At the r2SCAN+rVV10 level, La<sub>2</sub>O<sub>3</sub>(0001) [P-3m1] grown on BaTiO<sub>3</sub>(100) [P4mm] shows a separation work of 1.55 J m⁻², a closest atomic contact across the interface of 1.81 Å and an interface dipole Δ of -0.898 eV.

According to r2SCAN+rVV10 with HSE06 band edges, LiCl(100) [Fm-3m] grown on CaO(100) [Fm-3m] has a valence-band edge of the film above that of the substrate of -1.67 eV and a conduction-band edge of the film above that of the substrate of 0.916 eV.

At the HSE06+SOC level, CdTe/CdSTe (Te content 62.5%), strained to CdTe (110) shows a conduction-band edge of the second layer above that of the first layer of -0.519 eV, a valence-band edge of the first layer above that of the second layer of 0.0733 eV, a theoretical energy gap of the first layer of 1.27 eV and a theoretical energy gap of the second layer of 0.821 eV.

At the r2SCAN+rVV10 with HSE06 band edges level, Sr<sub>2</sub>Nb<sub>2</sub>O<sub>7</sub>(010) [Cmc2<sub>1</sub>] grown on InP(100) [F-43m] shows a valence-band edge of the film above that of the substrate of -3.18 eV and a conduction-band edge of the film above that of the substrate of -0.509 eV.

At the r2SCAN+rVV10 with HSE06 band edges level, the RuO<sub>2</sub>(100) [P4<sub>2</sub>/mnm]/HfO<sub>2</sub>(100) [P4<sub>2</sub>/nmc] interface (remark: this method failed a lab check: a barrier's change between two metals on one substrate) shows a φ<sub>Bn</sub> of 3.95 eV and a φ<sub>Bp</sub> of 2.36 eV.

At the r2SCAN+rVV10 with HSE06 band edges level, the Na(110)/Hf-terminated SrHfO<sub>3</sub>(101) interface shows a φ<sub>Bn</sub> of 0.957 eV.

According to DFT (r2SCAN), SiO<sub>2</sub>/HfO<sub>2</sub> (amorphous, oxide dipole layer with Ba/Te = 75/25) (remark: a learned potential made the glass) has a threshold voltage shift of -1.06 V, a thickness added by the inserted layer of 3.23 Å and an excess energy per cation over the crystalline oxide of -1.33 eV.

According to DD-r2SCANH with spin-orbit coupling, Li7CuTe2O10 (P-1) has a theoretical E<sub>g</sub> of 3.36 eV.

When Pt on HfO2 is measured, the Schottky barrier for electrons is 3.3 eV (film, from band gap minus valence band offset, XPS) and the Schottky barrier for holes is 2.8 eV (film, valence band top relative to Pt Fermi level, XPS). According to r2SCAN+rVV10 with HSE06 band edges, the Pt(111) [Fm-3m]/HfO<sub>2</sub>(101) [P4<sub>2</sub>/nmc] interface (remark: this method failed a lab check: a barrier's change between two metals on one substrate) has a φ<sub>Bn</sub> of 3.27 eV and a φ<sub>Bp</sub> of 3.03 eV.

At the r2SCAN+rVV10 level, R-3m SrSn2As2(0001) on R-3m BaTiF6(11-20) shows a closest atomic contact across the interface of 2.96 Å and an interface dipole Δ of -0.962 eV.

At the r2SCAN+rVV10 with HSE06 band edges level, Sr<sub>2</sub>Sn(001) [Pnma] grown on SrCaSn(001) [Pnma] shows a valence-band edge of the film above that of the substrate of 0.0283 eV and a conduction-band edge of the film above that of the substrate of -0.0632 eV.

According to r2SCAN+rVV10, Au(111) [Fm-3m] grown on CsBr(110) [Pm-3m] has a closest atomic contact across the interface of 3.15 Å and an interface dipole Δ of 1.39 eV.

According to r2SCAN+rVV10, the Ir(001)/SrSnO<sub>3</sub>(001) interface has an interfacial distance of 1.49 Å.

According to r2SCAN+rVV10, Pt(111) [Fm-3m] grown on ZnS(111)A [F-43m], coincidence cell 3 (remark: this method failed a lab check: work of separation) has a separation work of 2.24 J m⁻².

According to r2SCAN+rVV10, F-43m ZnSe(110) on Cmcm Sr2Ta2O7(010) has a separation work of 0.766 J m⁻², a closest atomic contact across the interface of 2.09 Å and an interface dipole Δ of 1.28 eV.

According to r2SCAN+rVV10 with HSE06 band edges, the TaC(100) [Fm-3m]/ZnO(10-10) [P6<sub>3</sub>mc] interface (remark: this method failed a lab check: a barrier's change between two metals on one substrate) has a φ<sub>Bn</sub> of -0.0945 eV and a φ<sub>Bp</sub> of 2.62 eV.